Simulation summary

the reaction Ru(chd)(CO)3* → Ru(cyclo[CH2CHCHCHCHCH])(CO)3* + H* on Al-terminated RuAl(100) precovered with 4.3 C2H5 per nm², 1.61 nm² cell, chd: 1,3-cyclohexadiene by rev-vdW-DF2 (remark: this method missed its lab check on clean surfaces' barriers; the barrier may be too high, as the path starts above the reactants' lowest state; no saddle was found on the path) => energy of the highest point on the proposed path relative to the adsorbed reactant 2.13 eV, top of the proposed energy profile, with the gas-phase reactant as the zero of energy 1.47 eV
dissociation of adsorbed BH$_{2}$OC(CF$_{3}$)(CHC(CF$_{3}$)(O)) into adsorbed BHOC(CF$_{3}$)(CHC(CF$_{3}$)(O)) and an adsorbed H atom on the (111) surface of Ir by r2SCAN+rVV10//rev-vdW-DF2 (remark: the same calculation in rev-vdW-DF2 missed its lab check; a bond is so stretched that an adsorbate may be little more than its pieces; a lower, chelated state may have been missed; the path may not begin at the reactant's pose; no saddle was found on the path) => energy of the highest point on the proposed path relative to the adsorbed reactant 0.00 eV
SiH$_{4}$* → SiH$_{3}$* + H* on Rh(111) precovered with 1.3 hfac nm⁻², 1.57 nm² cell, hfac: hexafluoroacetylacetonate by rev-vdW-DF2 (remark: this method missed its lab check on clean surfaces' barriers; an adsorbed state may be short-lived; only a state on top of the layer, and a chemisorbed one may have been missed; it may split as it lands; no saddle, as the path falls straight to the products; further bonds break past the saddle) => energy of the highest point on the proposed path relative to the adsorbed reactant 0.00 eV
the reaction SiI2N(CH3)2* → SiIN(CH3)2* + I* on Mo/Si-terminated tetragonal MoSi2(110) by RPBE//rev-vdW-DF2 (remark: an adsorbate has partly split; no saddle was found on the path; the top lies below the separated reactants or products) => energy of the highest point on the proposed path relative to the adsorbed reactant 0.01 eV
splitting of surface-bound Si$_{3}$H$_{8}$ into surface-bound SiH$_{3}$SiHSiH$_{3}$ and H on the Ni/Si-terminated (111) face of NiSi already carrying 6.9 adsorbed chlorine atoms per square nanometer, periodic surface cell of 1.16 square nanometres by r2SCAN+rVV10//rev-vdW-DF2 (remark: the same calculation in rev-vdW-DF2 missed its lab check on clean surfaces' barriers; an adsorbed state may be short-lived; no saddle was found on the path) => energy of the highest point on the proposed path relative to the adsorbed reactant 0.93 eV
reaction SiH2I2* → SiH2I* + I* on Si-terminated C54-TiSi2(111) precovered with 3.9 (Cp) per nm², periodic surface cell of 1.82 square nanometres by rev-vdW-DF2 (remark: this method missed its lab check on clean surfaces' barriers; an adsorbed state may be short-lived; it may split as it lands; the layer has a lower arrangement that the search missed; the barrier may be far too high, as the top wasn't joined to the reactant; no saddle, as the path falls straight to the products) => energy of the highest point on the proposed path relative to the adsorbed reactant 0.79 eV
reaction O2* → 2 O* on Ru(10-15) precovered with 2.2 tmm per nm², 1.35 nm² cell, tmm: trimethylenemethane by optB88-vdW//rev-vdW-DF2 (remark: the same calculation in rev-vdW-DF2 missed its lab check on clean surfaces' barriers; the layer rearranges into a lower form than its reference; an adsorbed state may be short-lived; it may split as it lands; counts from the reactant's rearranged layer; the search may have missed a lower arrangement of the layer; no saddle was found on the path) => energy of the highest point on the proposed path relative to the adsorbed reactant 0.00 eV
the reaction HCl* → Cl* + H* on Si-terminated NbSi2(10-12) precovered with 13.7 O per nm², 1.53 nm² cell by optB88-vdW//rev-vdW-DF2 (remark: the same calculation in rev-vdW-DF2 missed its lab check on clean surfaces' barriers; the surface itself rearranges; the layer rearranges into a lower form than its reference; an adsorbed state may be short-lived; only a state on top of the layer, and a chemisorbed one may have been missed; the layer has a lower arrangement that the search missed; counts from the reactant's rearranged layer; the top may be too high, as its layer is in a higher form than the reactant's; may include a further rebuilding of the surface; a lower path, on which other bonds change too, may exist; no saddle, as the path falls straight to the products) => energy of the highest point on the proposed path relative to the adsorbed reactant 0.03 eV
reaction AlH(CH3)2* → AlH(CH3)* + CH3* on Al-terminated γ-TiAl(110) precovered with 7.3 I per nm², periodic surface cell of 1.37 square nanometres by RPBE//rev-vdW-DF2 (remark: the surface itself rearranges; the layer rearranges into a lower form than its reference; an adsorbed state may be short-lived; the layer has a lower arrangement that the search missed; the barrier may be too high, as the path starts above the reactants' lowest state; counts from the reactant's rearranged layer; the top may be too high, as its layer is in a higher form than the reactant's; the search may have missed a lower arrangement of the layer; may include a further rebuilding of the surface; no saddle was found on the path) => energy of the highest point on the proposed path relative to the adsorbed reactant 1.57 eV
the reaction Co(CO)3(NO)* → Co(CO)3* + NO* on Al/Co-terminated CoAl(110) precovered with 17.6 Co per nm², 0.91 nm² cell by RPBE//rev-vdW-DF2 (remark: may include the slab's own magnetism; it may split as it lands; no saddle was found on the path) => energy of the highest point on the proposed path relative to the adsorbed reactant 0.78 eV
elementary step RhCl(CO)$_{2}$* → Rh(CO)$_{2}$* + Cl* on RhAl(110) (Al/Rh termination, CH$_{3}$ precoverage 5.9 nm⁻²), periodic surface cell of 1.01 square nanometres by r2SCAN+rVV10//rev-vdW-DF2 (remark: the same calculation in rev-vdW-DF2 missed its lab check on clean surfaces' barriers; it may split as it lands; no saddle, as the path falls straight to the products; the top lies below the separated reactants or products) => energy of the highest point on the proposed path relative to the adsorbed reactant -0.15 eV
MoO$_{2}$F$_{2}$* dissociation to MoO$_{2}$F* + F* on B/Mo(110) with 23.2 B atoms/nm², periodic surface cell of 1.12 square nanometres by RPBE//rev-vdW-DF2 (remark: the barrier may be far too high, as the path may not begin at the reactant's lowest pose; the barrier may be far too high, as the top wasn't joined to the reactant; no saddle, as the path falls straight to the products) => energy of the highest point on the proposed path relative to the adsorbed reactant 0.45 eV, top of the proposed energy profile, with the gas-phase reactant as the zero of energy -0.25 eV
the reaction AlHF2* → AlHF* + F* on Pt(111) by optB88-vdW//rev-vdW-DF2 (remark: the same calculation in rev-vdW-DF2 missed its lab check; no saddle was found on the path) => energy of the highest point on the proposed path relative to the adsorbed reactant 1.27 eV, top of the proposed energy profile, with the gas-phase reactant as the zero of energy 0.30 eV
transformation of surface-bound Hf(NH$_{2}$)F$_{2}$ into surface-bound Hf(HF)(NH)F on the hafnium/nitrogen-terminated (100) face of HfN by optB88-vdW//rev-vdW-DF2 (remark: the same calculation in rev-vdW-DF2 missed its lab check; no saddle, and the path may rise further) => energy of the highest point on the proposed path relative to the adsorbed reactant 2.77 eV
AlCl3(ads) → AlCl2(ads) + Cl(ads) on Al-terminated Al3Ta(110), CH3-precovered at 8.6 nm⁻², 1.4 nm² cell by rev-vdW-DF2 (remark: this method missed its lab check on clean surfaces' barriers; an adsorbed state may be short-lived; the layer has a lower arrangement that the search missed; no saddle was found on the path) => energy of the highest point on the proposed path relative to the adsorbed reactant 1.77 eV
decomposition of SiH$_{2}$I$_{2}$* to SiHI$_{2}$* + H* over silicon-terminated tetragonal WSi$_{2}$(112) with preadsorbed chlorine (8.0 atoms/nm²), periodic surface cell of 1.24 square nanometres by rev-vdW-DF2 (remark: this method missed its lab check on clean surfaces' barriers; the surface itself rearranges; the layer rearranges into a lower form than its reference; the layer has a lower arrangement that the search missed; counts from the reactant's rearranged layer; the top may be too high, as its layer is in a higher form than the reactant's; may include a further rebuilding of the surface; no saddle was found on the path) => energy of the highest point on the proposed path relative to the adsorbed reactant 1.34 eV, peak energy of the proposed pathway relative to the adsorbed products at infinite separation 0.65 eV